Simulation summary

Calculations on an O vacancy near the amorphous Al2O3/β-Ga2O3(-201) interface (6.0 Å into the β-Ga2O3 from interface 2, at a site bonded to 4 Ga) with HISS (remark: one site in one model; shallow levels aren't counted) yield a stable charge with the Fermi level at the VBM of β-Ga2O3 of 2 e and a stable charge with the Fermi level at the CBM of β-Ga2O3 of 0.00 e.